Computed values

Ag$_5$Cu (P4/mmm)
functional: HISS
calculated bandgap: 0.0 eV

Ca2CuSb (I4/mmm)
functional: GGA-PBEsol
calculated bandgap: 0.0 eV

LaCoB$_2$ (Cc)
functional: r²SCAN
calculated bandgap: 0.0 eV

GeSbSe (C2/m), two-dimensional crystal, layer count 1
functional: HSEsol
calculated bandgap: 0.9 eV

Ca$_2$Rh$_2$Zn(100) surface (C2/c), slab thickness = 14.1 Å
functional: HSE
calculated bandgap: 0.0 eV

MgPdGa (P-62m), (10-10) surface, 14.9 Å film
functional: HSE
calculated bandgap: 0.0 eV

FrNa2SbS4 (I-42m), (100) surface, 3.7 Å film
functional: HISS
calculated bandgap: 3.7 eV

LiNi$_2$Si, (110) thin film, ~10 Å thick, outermost Li replaced by Cd
functional: rMS-RPBEl
calculated bandgap: 0.0 eV

ScRhPtIn, (100) thin film, ~11 Å thick, outermost In replaced by Ga
functional: HSE
calculated bandgap: 0.0 eV

ZrSnS$_4$ (C2/m), two-dimensional crystal, layer count 1
functional: TASK
calculated bandgap: 2.1 eV

TiTa$_2$NbC$_4$(110) surface (P4/mmm), slab thickness = 6.6 Å
functional: HSE
calculated bandgap: 0.0 eV

CsLiSnCl$_6$ (P312)
functional: HSE
calculated bandgap: 4.5 eV